DFT results

At the DFT-r2SCAN level, trigonal Al2AgAu2Sr (#164) shows a basal-plane resistivity due to electron-phonon scattering at 300 K of 6.906 μΩ cm, an e-ph resistivity at 300 K (I ∥ c) of 143.0 μΩ cm, an EPC constant λ of 0.252 and an average distance an electron travels between collisions at 300 K of 17.69 nm.